Simulation summary

Formula & Space group & Case & Functional & B$_{0}$ [GPa] \\
\hline
Fe$_{4}$CoCuNi$_{2}$ & #123 & 1/1 SL & MACE-MPA-0 (machine-learned potential) & 164 \\
ordered MoTe$_{0.5}$S$_{0.5}$Se & R3m & 1/1 SL & PBE+D3(BJ) & 56 \\
CdHgSSe & #17 & 1/1 SL & PET-MAD-S 1.6 (machine-learned potential) & 51 \\
FeCo2Ni & P4/mmm & - & MEAM (force field) & 214 \\
BaSrO$_{4}$ & #12 & 2/2 SL & SevenNet-0 (machine-learned potential) & 49 \\
FeCoPt$_{3}$PdNi$_{2}$ & #25 & 1/1 SL & EAM (force field) & 209 \\
Hf3Zr3C2N2 & R3 & 1 + 1 superlattice & PET-OMat-S (machine-learned potential) & 184 \\
Cu$_{3}$Se$_{2}$ & #99 & - & PET-OMat-S (machine-learned potential) & 73 \\
Pb$_{3}$CdS$_{4}$ & #166 & - & PET-OMat-S (machine-learned potential) & 56 \\
CoNiGeSi & Pm & 1 + 1 superlattice & PET-OMat-S (machine-learned potential) & 160 \\
Cu$_{2}$ScGaO$_{4}$ & #164 & 1/1 SL & PBEsol & 154 \\
SrCaH4 & P4/nmm & 2 + 2 superlattice & PBE & 39 \\
TaNbCN & #156 & 2/2 SL & MACE-MPA-0 (machine-learned potential) & 328 \\
InGaAlAs$_{3}$ & #7 & 2/2 SL & PET-OMat-S (machine-learned potential) & 57 \\
Mg$_{3}$AsP & #164 & 2/2 SL & MACE-MPA-0 (machine-learned potential) & 59 \\
RuNiSi$_{2}$ & #31 & - & PET-OMat-S (machine-learned potential) & 190 \\
Fe$_{2}$CoPt$_{3}$NiRh & #25 & 1/1 SL & SevenNet-0 (machine-learned potential) & 169 \\
HfFeNi & #74 & 1/1 SL & MACE-MPA-0 (machine-learned potential) & 164 \\
MnCrNi$_{2}$As$_{2}$ & #6 & 2/2 SL & PET-OMat-S (machine-learned potential) & 111 \\
silver selenide & #225 & - & PBEsol & 73 \\
TaNbC$_{2}$ & #164 & - & SevenNet-0 (machine-learned potential) & 307 \\
Pt$_{2}$NiPdGe$_{2}$Si$_{2}$ & #6 & 1/1 SL & MACE-MPA-0 (machine-learned potential) & 152 \\
Fe$_{2}$PdPtNi$_{4}$ & #25 & 1/1 SL & MACE-MPA-0 (machine-learned potential) & 200 \\
HfTiTa$_{2}$Nb$_{2}$C$_{6}$ & #156 & 1/1 SL & PET-OMat-S (machine-learned potential) & 275 \\
Ta$_{3}$Ti$_{3}$BSi$_{2}$ & #189 & 1/1 SL & PET-OMAD-S (machine-learned potential) & 171 \\
TiW2VC2 & Pm & - & PET-MAD-S 1.6 (machine-learned potential) & 267 \\
CoPdPtNi$_{2}$ & #7 & 2/2 SL & EAM (force field) & 190 \\
Al$_{2}$AsP & #156 & 3/3 SL & PBEsol & 79 \\
Na$_{6}$BiP & #187 & 1/1 SL & PET-OMat-S (machine-learned potential) & 19 \\
IrPtNi$_{2}$GeSi$_{3}$ & #6 & 1/1 SL & PET-OMat-S (machine-learned potential) & 171 \\
TiSnO$_{4}$ & #113 & 2/2 SL & LDA & 219 \\
InSc2AlO6 & R3 & - & LDA & 204 \\